Computed values

gaseous AlMe2(nBu), name: butyldimethylaluminium | binary-encounter-Bethe (BEB) theory on G0W0 levels//ωB97X-D3(BJ) (remark: not checked against measurements) | electron-impact ionization rate constant (Maxwellian EEDF, Te = 2 eV) 5.3e-16 m³/s | electron-impact ionization rate constant (Maxwellian EEDF, Te = 3 eV) 4.5e-15 m³/s | electron-impact ionization rate constant (Maxwellian EEDF, Te = 5 eV) 3e-14 m³/s | electron-impact ionization rate constant (Maxwellian EEDF, Te = 10 eV) 1.6e-13 m³/s
amorphous InGaZnO4 of low density (5.24 g/cm³), O atom (neighbours Ga at 1.86 Å (which has 4 O), Ga at 1.86 Å (4 O), Ga at 1.88 Å (4 O)), defect-free, quenched sample 7, 1 eV broadening, energy scale calibrated to ZnO's measured peak | r²SCAN with a full core hole (remark: such values missed their lab check; a learned potential made the glass) | oxygen K-edge XAS onset (0.25 Mb cross-section threshold) 533.14 eV | E_centroid (O K-edge XAS, 528–548 eV) 539.02 eV | 1st peak energy in O K-XANES (of 2 peaks) 535.9 eV | E_peak (O K-edge XAS, 2nd of 2 peaks) 537.7 eV
otherwise Cl-covered Si(001)-2×1, reaction GeH3SiH3(g) → GeH3* + SiH3* (dissociative adsorption) at the two atoms of one dimer (bare Si and bare Si), 2.36 nm² cell | r²SCAN+rVV10 | zero-point energy correction to the activation barrier from the adsorbed state 0.00 eV | ZPE correction to the TS energy (relative to separated reactants) 0.00 eV | zero-point energy correction to the adsorption energy before reaction 0.01 eV | ΔZPE of reaction from the separated reactants to the product 0.06 eV
MgZnSe2 [P-4m2], S substituting for Se, an ordered alloy | DD-RSH-CAM (remark: a charge may not be stable) | (2+/0) transition level above the valence band 0.07 eV | (2+/0) transition level below the conduction band 3.68 eV
α-cristobalite SiO2(101) with 4.9 single silanols per nm², surface O atom (bonded to H and Si, and to Al of the adsorbate; donating an H bond to Cl; 0.3 Å above the adsorbate-free surface's top heavy atom) beside intact adsorbed [AlMe2Cl]2, coverage 0.61 per nm² | r²SCAN ΔSCF on r²SCAN+rVV10 geometries (remark: its lab check passed, but had no case like this; partly dissociated, with a bond stretched by over 18%) | O 1s core-level binding energy (CLBE, from the surface's pre-adsorption vacuum level, aligned to one measured peak) 539.37 eV | ΔBE(O 1s) vs. the substrate peak 1.40 eV | O 1s BE shift from the substrate line (initial-state part only) 1.41 eV | final-state component of the O 1s CLS (referenced to the substrate line) -0.01 eV
hydroxylated monoclinic ZrO2(-111) surface (4.5 bridging OH/nm²), O atom (bonded to C and Si, and to Zr of the surface) of intact adsorbed SiMe3(OMe), coverage 0.75 per nm² | r²SCAN+rVV10 (remark: a bond of the surface opens) | oxygen–carbon bond length 1.45 angstrom | oxygen–silicon bond length 1.71 angstrom | adsorbate–surface O–Zr bond length 2.38 angstrom | vertical distance above the highest heavy atom of the adsorbate-free surface 1.1 angstrom
V_O defect in the interface region of HfO2 on GaN(0001), 0.8 Å into the amorphous HfO2 from interface 1, the Ga face, (0001), of GaN against HfO2, at a site bonded to 1 Ga + 2 Hf | HSE06 (remark: one site in one model; a metastable level; includes a wider rearrangement of the stack; not converged with the cell's size; a lower structure may be missing; this method missed its lab check) | (+2/+1) charge transition level above the VBM of GaN 2.02 eV | thermodynamic transition level (+2/+1), energy below the conduction band edge of GaN 1.19 eV | (+2/+1) charge transition level above the VBM of amorphous HfO2 3.03 eV | E_CBM(a-HfO2) − ε(+2/+1) 2.53 eV
Ga2O3 in the amorphous phase, O atom (bonded to 3 Ga; 3.95 Å from the defect) (the higher in coupling of 2 such) at interstitial H (charge +1; as a hydroxyl; nearest metals Ga at 2.4 Å, Ga at 2.5 Å, Ga at 2.7 Å, Ga at 3.0 Å and Ga at 3.5 Å) | r2SCAN (remark: such values missed their lab check; a learned potential made the glass; includes a lasting rearrangement of the glass) | ¹⁷O quadrupole coupling C_Q (eQV_zz/h) 5.35 MHz | quadrupolar asymmetry parameter ηQ 0.45
β-Si3N4(0001) with 6.0 OH and 6.0 NH per nm², band of the Si-O stretch of OH bonded to Si (mixed with the antisymmetric Si-N stretch of NH bonded to two Si; the lower in wavenumber of 2 such; 6 modes per cell), 1.5 nm² cell | PBEsol (remark: such values missed their lab check in r2SCAN+rVV10) | intensity-weighted average harmonic wavenumber 859 cm⁻¹
ferroelectric orthorhombic hafnia, O-O pair (O_i–O_i), charge +1, spin 1/2, about C1 symmetry, nucleus: O with 3 Hf at 2.06 to 2.18 Å, 3.36 Å from the atom with the most spin | HSE06 (remark: this charge is never the stable one; the electron may be partly the host's own) | Fermi contact hyperfine coupling a_iso of ¹⁷O -3.80 MHz | anisotropic ¹⁷O hyperfine coupling constant b (A∥ = a + 2b) -3.43 MHz | e²qQ/h for ¹⁷O 1.69 MHz | electric field gradient asymmetry parameter 0.89 | Voronoi atomic spin population ρ 0.019 electrons | s-projected spin magnetization within the atom's PAW sphere 0.001 electrons
amorphous multicomponent oxide with In, Ga and Zn cations in a mole ratio of 2:1:2, O atom (of a hydroxyl; neighbours Ga at 1.99 Å (which has 4 O), In at 2.25 Å (5 O), In at 2.30 Å (6 O); H at 1.025 Å; 1.02 Å from the defect) at interstitial H (charge -1; as a hydroxyl; nearest metals In at 2.6 Å, In at 2.7 Å, Ga at 2.7 Å, In at 2.8 Å and In at 3.0 Å) | HSE06 on r²SCAN geometries (remark: such values missed their lab check; a learned potential made the glass; it may ionize in a larger cell; metals trap two of the electrons, and in HSE06 such forms are almost never as stable as charge +1; includes a lasting rearrangement of the glass) | ¹⁷O quadrupole coupling C_Q (eQV_zz/h) -3.22 MHz | quadrupolar asymmetry parameter ηQ 0.83
alpha-Al2O3 [R-3c], Ga on Al's site next to Hf on Al's site, charge 0, spin 1/2, about C3 symmetry, nucleus: Ga with 3 O at 1.87 Å, part of the defect and with the most spin | r²SCAN on HSE06 geometries (remark: this charge is never the stable one) | ⁶⁹Ga quadrupole coupling constant -4.34 MHz | Voronoi atomic spin population ρ 0.329 electrons
diamond (carbon), substitutional Be atom, charge 0, spin 1, about Cs symmetry, nucleus: C with 3 C at 1.50 to 1.52 Å and 1 Be at 1.61 Å, 2.74 Å from the atom with the most spin | HSE06 | principal ¹³C hyperfine coupling constant of smallest magnitude 1.18 MHz | middle principal component of the carbon-13 HFC tensor (ordered by magnitude) 1.98 MHz | ¹³C hyperfine principal value Azz (largest in magnitude) 14.5 MHz | core polarisation term of the ¹³C isotropic HFCC -4.87 MHz
gas-phase formation of Rh(PH2)(CO)2 and CH3CHCH2 from Rh(CH2CHCH2)(CO)2 and PH3 by protonolysis | r²SCAN-D4//ωB97X-D3(BJ) (remark: the same calculation in ωB97M-V missed its lab check on transition metals' reaction enthalpies) | enthalpy of reaction at 298 K 67.3 kJ/mol
Ga dangling bond (backed by two As and one O) with added NH2 near the interface of Al2O3 on cation-terminated In0.5Ga0.5As(001), 0.3 Å into the In0.5Ga0.5As from interface 2, the lower cation-terminated (001) face of In0.5Ga0.5As against Al2O3 | HISS (remark: one site in one model; shallow levels aren't counted; a lower structure may be missing; the passivant also bonds to other atoms) | equilibrium defect charge state across the full band gap of In0.5Ga0.5As 0.00 e
2H-molybdenum disulphide [P63/mmc], Re-C pair (Re_Mo–C_S), 2H polytype, at the measured lattice, charge 0, Cs symmetry, local vibrational mode: the highest of 3 | PBEsol | wave number within the harmonic approximation 602 cm⁻¹
zincite (zinc oxide), Li-Mg pair (Li_i–Mg_Zn), charge +1, Cs symmetry, local vibrational mode: the 5th highest of 5, in a phonon gap | r2SCAN | kinetic energy fraction of the mode localized on the smaller contributor of the 2 Zn neighbors at 2.47 Å from the defect Li 0.03 | vibration angle of the defect's Mg atom with respect to the c-axis 64 deg
bare rutile-phase SnO2 (110) substrate, C atom (in C2H6N; bonded to 3 H and N; one of 2 alike) of reacted HfCp(NMe2)3 (split into C9H17HfN2 (on O) and C2H6N (on Sn)), coverage 0.78 per nm² | HSE06 ΔSCF on r²SCAN+rVV10 geometries (remark: its lab check passed, but had no case like this; other products may be lower) | C 1s core-level binding energy (CLBE, from the surface's pre-adsorption vacuum level, aligned to one measured peak) 290.99 eV
the reaction Zr(Cp)* → Zr(cyclo[CCHCHCHCH])* + H* on Al-terminated D023-ZrAl3(110) | RPBE//rev-vdW-DF2 | barrier height from the adsorbed reactant to the transition state 1.98 eV
the reaction Cu(dmap)2* → Cu(dmap)* + dmap* on Al-terminated θ-CuAl2(001) precovered with 10.9 O per nm², 1.83 nm² cell, dmap: 1-dimethylamino-2-propoxide | harmonic transition-state theory on RPBE//rev-vdW-DF2 (remark: the layer has a lower arrangement that the search missed; the surface itself rearranges; the layer rearranges into a higher form than its reference, and a lower one may exist) | log10 of the probability of reaction per impinging gas molecule at 300 °C, provided the layer does not block it -1.0
wurtzite GaN [P63mc], interstitial Au, charge 0, spin 1/2, about C1 symmetry, nucleus: Ga with 4 N at 1.93 to 1.96 Å, 3.46 Å from the atom with the most spin | HSE06 (remark: the isotropic part lacks core polarization) | ⁶⁹Ga isotropic hyperfine coupling 91.9 MHz | ⁶⁹Ga anisotropic hyperfine parameter b (A∥ = a + 2b) 4.34 MHz
reaction O2* → 2 O* on Si-terminated Mo3Si(110) precovered with 17.0 O per nm², 1.35 nm² cell | harmonic transition-state theory on r²SCAN+rVV10//rev-vdW-DF2 (remark: the same calculation in rev-vdW-DF2 missed its lab check on clean surfaces' barriers; the layer has a lower arrangement that the search missed; the surface itself rearranges; counts from the reactant's rearranged layer; the search may have missed a lower arrangement of the layer; may include a further rebuilding of the surface; any barrier to entering the layer is left out) | log10 of the probability of reaction per impinging gas molecule at 300 °C, provided the layer does not block it 0.0
h-boron nitride, vacancy-Be pair (V_N–Be_B), at the measured lattice, charge +1, spin 1/2, about Cs symmetry, nucleus: N with 3 B at 1.38 to 1.48 Å, 1.38 Å from the atom with the most spin, mean of 2 alike, the higher in isotropic coupling's size of 2 such | r²SCAN on HSE06 geometries (remark: this charge is never the stable one; in a test radical the isotropic part was over 25% off the all-electron value) | ¹⁴N isotropic hyperfine coupling constant 8.20 MHz | ¹⁴N anisotropic hyperfine constant b (A∥ = a + 2b) 2.29 MHz
rock salt Zn0.67Mg0.33O with In on 4.17% of the cation sites and compensating vacancies on 2.08% of the cation sites, stress-free, one quasi-random Zn29Mg16In2O48 cell | LDA (remark: not checked against measurements) | unit-cell edge length a 4.213 angstrom